Computed values

HfTi2O3 in P-6 | r²SCAN+U | formation energy -2.67 eV per atom
K2AgGaAs2 in Ibam | r²SCAN+rVV10 | formation energy -0.48 eV per atom
HfSn in P213, no spin | r²SCAN+rVV10 | formation energy -0.34 eV per atom
Se4Sn2Zr in Pbam | DFT (r2SCAN) | formation energy -0.91 eV per atom
Ca2MgTe3 in R-3m | r²SCAN+rVV10 | formation energy -1.60 eV per atom
Cs2O3Te in P-3 | DFT (r2SCAN) | formation energy -1.62 eV per atom
β-O3Te | hybrid DFT (HSE06) | formation energy -0.78 eV per atom; vs measured: formation enthalpy = -0.902 eV/atom (298 K)
ordered AgIn0.5Ga0.5Te2 in I-42m | HSE06+D3 | formation energy -0.28 eV per atom
Fe2Ga3N5 in I-4m2 | DFT (r2SCAN) | formation energy -0.42 eV per atom
Al3O8PbSiTl in Pc | DFT (r2SCAN) | formation energy -2.71 eV per atom
Cl4Ga2Hg3S2 in C2/m | HSEsol | formation energy -0.82 eV per atom
Hg3I2Te2 in Cmm2 | r²SCAN+rVV10 | formation energy -0.24 eV per atom
rock-salt YN in Fm-3m | DFT (r2SCAN) | formation energy -1.96 eV per atom; vs measured: formation enthalpy = -1.54 eV/atom (298 K)
Lu3N4Zr in C2/m | DFT (r2SCAN) | formation energy -2.06 eV per atom
TlYTe4 in P4/nmm | r²SCAN+rVV10 | formation energy -0.77 eV per atom
B2Cu2S10Si3 in C222 | DFT (r2SCAN) | formation energy -0.56 eV per atom
BiO6Sr2Y in P21/c | DFT (r2SCAN) | formation energy -2.67 eV per atom
HfTe5 in Cmcm | vdW-DF3-opt2 | formation energy -0.37 eV per atom
Br4C3Y4 in P-1 | r²SCAN+D4 | formation energy -1.38 eV per atom
BaCu2K2O3 in Amm2 | r²SCAN+U | formation energy -1.56 eV per atom
As6FeNi in Pn-3 | DFT (r2SCAN) | formation energy -0.21 eV per atom
Ag6SF2 in P-31c, no spin | DFT (r2SCAN) | formation energy -0.57 eV per atom
BiS3Sb in R3m | DFT (r2SCAN) | formation energy -0.31 eV per atom
Ga9Al3O17 in R3m | DFT (r2SCAN) | formation energy -2.29 eV per atom